Formula & Space group & Theory & Result \\
\hline
F2KRb & R-3m & r²SCAN & formation enthalpy -2.89 eV atom⁻¹ \\
Cu4NiY & P-6m2 & r²SCAN & Im ε_inter at ħω = 0.5 eV 129; Im ε_inter at ħω = 0.75 eV 61; Im ε_inter at ħω = 1 eV 28; Im ε_inter at ħω = 1.25 eV 18; Im ε_inter at ħω = 1.5 eV 15; Im ε_inter at ħω = 2 eV 16 \\